Ba₆SbPo₂I₃ in C2/m by r2SCAN+rVV10 → formation energy -1.73 eV atom⁻¹
CaVF₅ in C2/c by r2SCAN+U → formation energy -3.65 eV atom⁻¹
YMgCuAu in F4̄3m by r2SCAN → formation energy -0.49 eV atom⁻¹
FrClF₃ in I4/mmm by r2SCAN → formation energy -1.63 eV atom⁻¹
TiMoSn4 in I4/mcm by r2SCAN → formation energy -0.10 eV atom⁻¹
Pu₂Te₄O₁₁Cl₂ in P1̄ by r2SCAN+U → formation energy -1.89 eV atom⁻¹
Na₄MnNp₃Se₈ in R3̄m by r2SCAN+rVV10 → formation energy -1.56 eV atom⁻¹
Pu2H5 in I41/amd by r2SCAN → formation energy -0.60 eV atom⁻¹
C₆H₇N₂NaO₆ in P1̄ by r2SCAN+rVV10 → formation energy -0.74 eV atom⁻¹
TiV₃Mn₄ in Pmmm by r2SCAN → formation energy -0.20 eV atom⁻¹
Rb₄InGe₃Br₁₂ in Im3̄m by r2SCAN+rVV10 → formation energy -1.20 eV atom⁻¹
ZnMn₃Nb₂O₉ in P3c1 by r2SCAN+U → formation energy -2.48 eV atom⁻¹
Na4V2O7 in C2/m by r2SCAN → formation energy -2.38 eV atom⁻¹; vs experimental value: Na4V2O7 (phase not stated): formation enthalpy -2917 kJ/mol (hexagonal)
Na3Ce3PuS8 in R-3m by r2SCAN+rVV10 → formation energy -2.01 eV atom⁻¹
La2RhZn4Ga3 in P-4m2 by r2SCAN → formation energy -0.55 eV atom⁻¹
Y2MgZn4Al3 in P-4m2 by r2SCAN → formation energy -0.38 eV atom⁻¹
Sc₂NiAu₃ in P4mm by r2SCAN → formation energy -0.70 eV atom⁻¹
YAgGa₂Al₂ in P3̄m1 by r2SCAN → formation energy -0.34 eV atom⁻¹
CrFe₁₄Ge in Cmmm by r2SCAN → formation energy 0.01 eV atom⁻¹
Rb₃CeF₆ in Fm3̄m by r2SCAN+U → formation energy -3.45 eV atom⁻¹
Pd₂AuIn₂ in P4/mbm by r2SCAN → formation energy -0.44 eV atom⁻¹
Np₃P₄ in I4̄3d by r2SCAN → formation energy -1.24 eV atom⁻¹
FrK4Br5 in Immm by r2SCAN+rVV10 → formation energy -1.95 eV atom⁻¹
CrPaSi₂O₈ in I4̄m2 by r2SCAN+U → formation energy -3.01 eV atom⁻¹